Simulation summary

compound, symmetry, case, method, result
ScPtZn4, Pmma, -, DFT-r2SCAN, nearest neighbours (Pt–Zn) 2.46 Å; nearest neighbours (Zn–Zn) 2.57 Å; nearest neighbours (Sc–Pt) 2.64 Å
Mn₃Sn₂VP₆O₂₄, R3, -, r2SCAN+U, site moments (V) 0.80 μB
ZnNi₂Zr₂, P4/mbm, -, DFT-r2SCAN, unscreened plasma energy of free electrons 3.82 eV; least unscreened plasma energy over polarisations 3.37 eV; lowest plasmon 15.14 eV; sunlight absorbed by an opaque piece 40 %; daylight through a 10 nm film 22 %; width of hyperbolic range 0.00 eV
Co3Al9Si, P63/mmc, -, DFT-r2SCAN, nearest neighbours (Co–Al) 2.37 Å; nearest neighbours (Co–Si) 2.41 Å
Y6In2N, Fm-3m, -, DFT-r2SCAN, unscreened plasma energy of free electrons 2.49 eV; lowest plasmon 12.78 eV; plasmonic quality −ε1/ε2 at 633 nm 0.28; sunlight absorbed by an opaque piece 47 %; daylight through a 10 nm film 34 %; mean interband ε2 from 800 to 2500 nm 30
Al₃RhCo₂, P4/mmm, -, DFT-r2SCAN, mean Bader basin volume (Co) 17.9 Å³; mean Bader basin volume (Rh) 21.1 Å³; mean Bader basin volume (Al) 5.1 Å³
MgZn3W4O16, P2, -, DFT-r2SCAN, energy above hull 0.0 meV/atom; cohesive energy 5.75 eV/atom; density 7.66 g/cm³; formation energy with spin-orbit coupling -2.260 eV/atom; cohesive energy with spin-orbit coupling 5.68 eV/atom
K₂RbCsSb₂O₅, Cm, -, r2SCAN shifted to the HSE06 gap, onset of direct absorption at 1 per μm 4.07 eV; calculated onset above band gap 0.07 eV; onset of direct absorption at 10 per μm 4.20 eV; direct absorption at 589 nm 0.00 per μm; efficiency of an ideal solar cell 0.5 μm thick by direct absorption 0.0 %
RaCo₂P₂O₈, R3̄, -, r2SCAN+U, other spins edge below the valence band top 0.34 eV; other spins edge above the conduction band bottom 1.56 eV
CoIrF6, R-3, -, r2SCAN+U, calculated band gap 0.53 eV
Li3MnU2Se6, C2/m, -, DFT-r2SCAN, nearest neighbours (Li–Se) 2.79 Å; nearest neighbours (Mn–Se) 2.79 Å; nearest neighbours (U–Se) 2.86 Å
ZnPt₆Sb, P4/mmm, -, DFT-r2SCAN, shear modulus 66.2 GPa; Young's modulus 181 GPa; Poisson ratio 0.37; density 18 g/cm³; hydrostatic bulk modulus 223 GPa; universal anisotropy index 0.09
Ru₂ThSiC, Cmcm, -, DFT-r2SCAN, permittivity at 633 nm (ε1) 5.4; permittivity at 633 nm (ε2) 19
UAcBa₂O₆, P2₁/c, -, r2SCAN+U, mean Bader basin volume (Ba) 24.7 Å³; mean Bader basin volume (Ac) 21.6 Å³; mean Bader basin volume (U) 15.4 Å³; mean Bader basin volume (O) 16.0 Å³
Na4Al3Cr(P2O7)4, P1, -, r2SCAN+U, other spins edge below the valence band top 0.60 eV; other spins edge above the conduction band bottom 0.82 eV
AlCuAg₂, P4mm, -, DFT-r2SCAN, unscreened plasma energy of free electrons 7.57 eV; least unscreened plasma energy over polarisations 7.06 eV; lowest plasmon 10.41 eV; plasmonic quality −ε1/ε2 at 633 nm 1.1; sunlight absorbed by an opaque piece 25 %; daylight through a 10 nm film 27 %
SrLaFe2O6, P21/m, -, r2SCAN+U, states at the Fermi level per eV per atom of its element (Sr 4d) 0.003; states at the Fermi level per eV per atom of its element (La 5d) 0.005; states at the Fermi level per eV per atom of its element (La 4f) 0.004; states at the Fermi level per eV per atom of its element (Fe 3d) 0.16; states at the Fermi level per eV per atom of its element (O 2p) 0.15
NbTiFeO₆, P4₂nm, -, r2SCAN+U, volume 10.9 Å³/atom
Cu3FeCmTi3O12, R-3, -, r2SCAN+U, electron mass (in the ab plane) 1.4 m_e; electron mass (along c) 1.8 m_e
CaBa₄Se₅, R3̄m, -, r2SCAN+rVV10 shifted to the HSE06 gap, refractive index at long wavelengths 2.21; electronic permittivity 4.87; refractive index at 589 nm 2.34; birefringence at long wavelengths 0.007; birefringence at 589 nm 0.010; Abbe number 11
ZnAu₄Sr, C2/m, -, DFT-r2SCAN, unscreened plasma energy of free electrons 4.38 eV; least unscreened plasma energy over polarisations 4.13 eV; plasmonic quality −ε1/ε2 at 633 nm 0.97; sunlight absorbed by an opaque piece 29 %; daylight through a 10 nm film 33 %; width of hyperbolic range 0.00 eV
ZrI₄O₁₂, P4/n, -, r2SCAN+rVV10, field gradient Vzz (Zr) 5.54 ×10²¹ V/m²; field gradient's asymmetry (Zr) 0.00; quadrupole coupling size (Zr) 23.6 MHz; highest NQR line (Zr) 7.07 MHz; field gradient Vzz (I) -55.6 ×10²¹ V/m²; field gradient's asymmetry (I) 0.22
InTl₃Rb₂Cl₆, C2/m, -, r2SCAN+rVV10, formation energy -1.50 eV/atom
Y₃Si₂, P4/mbm, -, DFT-r2SCAN, elastic constant (C11) 163 GPa; elastic constant (C12) 44.0 GPa; elastic constant (C13) 42.2 GPa; elastic constant (C33) 134 GPa; elastic constant (C44) 66.0 GPa; elastic constant (C66) 45.6 GPa
ZnRh₃La₂Si₄, P4̄m2, -, DFT-r2SCAN, absorption of a small sphere in water (400 to 700 nm) 22 μm²/μm³; absorption of a small sphere in water (700 to 1350 nm) 6.3 μm²/μm³
ScBaGe, P4/nmm, -, DFT-r2SCAN, states at the Fermi level per eV per atom of its element (Ba 5d) 0.51; states at the Fermi level per eV per atom of its element (Sc 3d) 0.52; states at the Fermi level per eV per atom of its element (Ge 4s) 0.005; states at the Fermi level per eV per atom of its element (Ge 4p) 0.055
BiSnPdBa, Cmcm, -, r2SCAN+rVV10, states at the Fermi level per eV per atom of its element (Ba 5d) 0.33; states at the Fermi level per eV per atom of its element (Pd 4d) 0.20; states at the Fermi level per eV per atom of its element (Sn 5s) 0.078; states at the Fermi level per eV per atom of its element (Sn 5p) 0.44; states at the Fermi level per eV per atom of its element (Bi 6s) 0.016; states at the Fermi level per eV per atom of its element (Bi 6p) 0.34
Ni₁₅Mn₄Sb, P4/mmm, Mössbauer signal from 121Sb nuclei, DFT-r2SCAN, isomer shift against InSb (Sb) 2.96 mm/s; quadrupole coupling (Sb) -1.83 mm/s; field gradient Vzz (Sb) 4.18 ×10²¹ V/m²; field gradient's asymmetry (Sb) 0.00
Pt₃Ca, R3̄m, -, DFT-r2SCAN, "electrons per atom (filled shells, Pt 5d) 9.1; band centre from the Fermi level (filled shells, Pt 5d) -3.31 eV"
Zn11In3, Immm, -, DFT-r2SCAN, interband ε2 (3 eV) 5.6; interband ε2 (5 eV) 1.1
FeSbSe, P2₁/c, -, r2SCAN shifted to the HSE06 gap, refractive index at long wavelengths 4.33; electronic permittivity 18.8; refractive index at 589 nm 5.35; birefringence at long wavelengths 0.076; birefringence at 589 nm 0.721; onset of direct absorption at 1 per μm 1.48 eV
PtBa₈O₂, C2/m, -, r2SCAN+rVV10, mean Bader charge (Ba) 0.61 e; mean Bader charge (Pt) -1.90 e; mean Bader charge (O) -1.49 e